{"compound": "MgZnO₂", "space_group": "R3m", "system": "(0001) biaxial strain, ε∥ = +2.4%, ε⊥ = 0", "method": "PET-OMat-S (machine-learned potential)", "energy relative to the unstrained cell [meV/atom]": 12.33, "mean in-plane stress, positive in tension [GPa]": 6.344}
{"compound": "In₂Ga₃N₅", "space_group": "R3m", "method": "PBEsol", "bulk modulus [GPa]": 160}
{"compound": "TiWO₅", "space_group": "I4mm", "method": "PBE", "remark": "doubtful", "hole mass (harmonic mean over directions) [m_e]": 1.444}
{"compound": "Y₃Si₆N₁₁", "space_group": "P4bm", "system": "(110) plane strained biaxially by -2.25%", "method": "PET-MAD-S 1.6 (machine-learned potential)", "volume [Å³/atom]": 11}
{"compound": "alpha-cristobalite-type carbon dioxide", "system": "at a pressure of 9 GPa", "method": "r2SCAN", "computed band gap [eV]": 7.5}
{"compound": "MgHg₄Se₃Te₂", "space_group": "R3m", "method": "PBEsol", "volume [Å³/atom]": 31}
{"compound": "D019 trinickel aluminide", "method": "revPBE", "net magnetic moment [μB/atom]": 0.1, "experimental value": "Ni3Al (L12, Pm-3m): saturation moment per atom 0.0575 μB"}
{"compound": "BaK2S2", "space_group": "P-3m1", "system": "+1% uniaxial strain along [11-20]", "method": "PET-OMAD-S+D3(BJ) (machine-learned potential)", "volume [Å³/atom]": 30}
{"compound": "HfZrTi₂O₈", "space_group": "P4̄m2", "system": "(110) plane strained biaxially by -1.6%", "method": "PBEsol", "volume [Å³/atom]": 13}
{"compound": "tetragonal SrZrO3", "space_group": "I4/mcm", "method": "r2SCAN", "remark": "doubtful", "hole mass (harmonic mean over directions) [m_e]": 2.453}
{"compound": "FeCoB", "space_group": "Cm", "system": "+0.8% uniaxial deformation along [010]", "method": "PET-OMat-S (machine-learned potential)", "energy relative to the unstrained cell [meV/atom]": 0.426, "uniaxial stress, positive in tension [GPa]": 1.984}
{"compound": "GePb₂O₆", "space_group": "C2", "method": "MACE-MPA-0 (machine-learned potential)", "volume [Å³/atom]": 14}